Simulation summary

ScInN2 in P3m1, at 4 GPa / PET-OMat-S (machine-learned potential) / volume per atom: 14.8 A^3/atom
Ba3SrNb2O9 in P-3m1, trigonal, +2.4% biaxial strain in (0001), no Poisson relaxation / HSE06 / calculated minimum vertical band gap: 4.328 eV